DFT results

Formula; Space group; Functional; Result
SnGe3O8; P-421m; r²SCAN; calculated smallest direct gap 2.11 eV
Ba10V6O25; P-6; HSE; "calculated smallest direct gap 3.68 eV; calculated band gap with SOC 3.66 eV"
NaLiCaZrF8; C2; HSE; "calculated smallest direct gap 8.63 eV; formation energy with respect to competing phases 20 meV atom⁻¹"
kyawthuite (BiSbO4); C2/c; HSE; "calculated smallest direct gap 4.39 eV; calculated band gap with SOC 4.07 eV"
HgAlPSe; Pca21; HSE; "calculated smallest direct gap 2.08 eV; calculated band gap with SOC 2.02 eV"
FrTaTeO6; Imma; r2SCANh; "calculated smallest direct gap 4.43 eV; crystallographic density D_x 7.59 g/cc"
GdSc14TiO24; P1; HSE; calculated smallest direct gap 2.56 eV
Mg2ZnWN4; Pmn21; HSE; calculated smallest direct gap 4.46 eV